Simulation summary

cubic Ta (tantalum) in Im-3m, stretched along [111] with all other stress components relaxed to a constant 2 GPa hydrostatic tension, stress and strain in excess of their hydrostatic values / DFT-r2SCAN (remark: the structure may change to another form before the highest stress; past the first instability in r2SCAN) / shortest interatomic distance d(Ta–Ta) at the highest stress for pairs that were neighbours before straining 2.8 Å / maximum Ta-Ta distance at maximum stress among pairs that are neighbors at zero strain 3.95 Å